Computed values

Compound	Space group	Case	Theory	Remark	Result
Li2AgPSe4	I-42m	-	DFT-r2SCAN	-	formation energy -0.66 eV/atom
TiCu3S4	I-42m	neutral vacant sulfur site (Va(S)), 32-atom simulation cell	DFT-r2SCAN	-	mean outward shift of the defect site's first shell of neighbours 0.594 Å; largest shift of a host atom 1.040 Å
HfCoIn5	P4/mmm	cadmium substituting for indium (Cd(In)) (12-fold site), 1 in every 20 substituted	DFT-PBEsol	-	density of states within about 0.4 eV of the Fermi level 0.454 states/eV per atom
Nb3B2	P4/mbm	Pb substituting for Nb (12-fold site), 4.17% Pb	r2SCAN+SOC	-	density of states within about 0.4 eV of the Fermi level 0.294 states/eV per atom
delafossite AgAlO2	R-3m	selenium substituting for oxygen (Se(O)), 1 in every 26 substituted	MACE-MPA-0 (machine-learned potential)	-	substitution energy 5.01 eV
ordered Zr0.5Ti0.5Te2	P2/m	calcium substituting for titanium (Ca(Ti)), 1 in every 4 substituted	rVV10	-	substitution energy -0.52 eV
Ba2SrAu3Zn6Ga3	Fmm2	-	r2SCAN+D4	-	formation energy -0.45 eV/atom
CaMgNi2In4	Amm2	-	DFT-PBEsol	-	density of states within about 0.2 eV of the Fermi level 0.423 states/eV per atom; shear modulus (Hill average) 31.83 GPa; Young's modulus (Hill average) 83.28 GPa; Poisson's ratio (Hill average) 0.308; longitudinal speed of sound in a polycrystal 4.130 km/s; transverse speed of sound in a polycrystal 2.174 km/s
CaLa2Ni4Ga2	C2/m	-	MS-B86bl	-	computed band gap 0.00 eV
ordered BiOCl0.5Br0.5	-	neutral bromine antisite on the chlorine site (Br(Cl)) in a sheet, supercell of 24 atoms at an in-plane biaxial strain of -2%, chemical potentials of the pure elements	DFT-PBEsol	-	formation energy 0.24 eV
L12 NbRh3	-	-	r2SCAN+SOC	-	density of states within about 0.2 eV of the Fermi level 0.525 states/eV per atom; mean Fermi velocity 5.454 10⁵ m/s
Pb5SnSe6	P2/m	-	DFT-HSE06	-	volume 29.0 Å³/atom
Ru3CoAl4	-	thin film exposing the (100) face, t_film ≈ 8 Å, surface ∥ parent {110}_cubic, outermost Al → Si	DFT-HSE06	-	work function 4.86 eV
TiZn6	R-3m	neutral Ti-on-Zn antisite (next to 3 Ti and 8 Zn), 28-atom cell, Zn-rich	DFT-r2SCAN	-	formation energy 1.76 eV
MnGa	R-3m	silicon substituting for gallium (Si(Ga)) (site 1 of 3), 1 in every 13 substituted	r2SCAN+rVV10	-	density of states within about 0.4 eV of the Fermi level 0.496 states/eV per atom; spin polarisation near the Fermi level -21.01 %; largest spin moment on one atom 3.149 μB
Mg6In2Ga	P-62m	neutral carbon interstitial defect (C(i)), 27-atom cell, chemical potentials of the pure elements	DFT-HSE06	doubtful: it includes the strain energy of another functional's geometry	formation energy 2.37 eV
Ti2Cr2CuTe8	Imm2	-	PBEsol+DMFT	-	largest lasting moment of a d shell in the paramagnet 3.380 μB; largest instantaneous moment of a d shell 3.595 μB
Zn2TiO4	P4322	gallium substituting for titanium (Ga(Ti)), 1 in every 4 substituted	DSH	doubtful	net spin moment of the cell 1 μB
AgSbS	Pnma	(100) face, 12.3 Å thick film	DFT-HSE06	-	electron affinity 4.19 eV
WMo2Se4Te2	-	Bi substituting for Se (site 2 of 4) in a sheet, 1 in 12	DFT-r2SCAN	-	lattice constant a 3.416 Å; lattice constant b 17.62 Å; height between the outermost atoms 3.809 Å; mean distance from the doped site to its 3 nearest neighbours 2.885 Å; change in area per atom 0.407 %
TaCu5	P4/mmm	-	PET-OMat-S (machine-learned potential)	-	formation energy 0.06 eV/atom
IrGeSe	P21	-	SCAN	doubtful: it includes the strain energy of another functional's geometry	formation energy -0.46 eV/atom
ordered Mg0.375Cd0.125Zn0.5S	P3m1	neutral cadmium antisite on the zinc site (Cd(Zn)) (site 4 of 4), 64-atom cell, chemical potentials of the pure elements	DFT-HSE06	doubtful: it includes the strain energy of another functional's geometry	formation energy 0.44 eV
AuAg	P-3m1	(10-10) face, 9.9 Å thick film	DFT-r2SCAN	doubtful: the cells may differ in a second way, such as a distortion that only some of them made, so their differences needn't come from the stated change	surface energy 0.90 J/m2
Cu3P	P63cm	neutral vacant copper site (Va(Cu)) (site 4 of 4), P-rich case, periodic cell with 24 atoms	PET-OMat-S (machine-learned potential)	-	formation energy -0.09 eV
MgCdZn4O6	Cmmm	-	DFT-PBEsol	doubtful: it relaxed to a cell whose proportions differ from the given one's by over 8%	shear modulus (Hill average) 69.79 GPa; Young's modulus (Hill average) 184.3 GPa; highest zone-centre vibration of the computed cell 561.2 cm⁻¹; energy of mixing from MgZn2O3 and CdZn2O3 in the I4/mmm structure 18.34 meV/atom; Poisson's ratio (Hill average) 0.321; longitudinal speed of sound in a polycrystal 6.325 km/s
ordered In0.6Ga0.4P0.4As0.6	Imm2	germanium substituting for gallium (Ge(Ga)) (next to 4 As), 1 in every 6 substituted	DFT-r2SCAN	-	lattice constant a 4.142 Å; lattice constant b 4.152 Å; lattice constant c 29.43 Å; mean distance from the doped site to its 4 nearest neighbours 2.534 Å; change in volume per atom 1.078 %
ordered Li4OBr0.5Cl1.5	Amm2	-	PBEsol+D3	doubtful	hole mass (harmonic mean over directions) 1.661 m_e
Mg5Y	R32	(10-10) face, 8.0 Å thick film	DFT-HSE06	-	computed band gap 0.00 eV
ZrSnSe4	Cmc21	freestanding sheet, 3-layer stack	r2SCAN+D3(BJ)	-	mean electron effective mass 0.53 m_e
ZnSe	R3m	neutral vacant zinc site (Va(Zn)) (site 2 of 4), Se-rich case, periodic cell with 32 atoms	r2SCAN+D3(BJ)	doubtful: it includes the strain energy of another functional's geometry	formation energy 2.07 eV
RbMgIrCl6	P312	neutral magnesium self-interstitial (Mg(i)), 27-atom simulation cell	HSE06+SOC	-	computed widest gap near the Fermi level 2.494 eV; computed gap between filled and empty levels 2.494 eV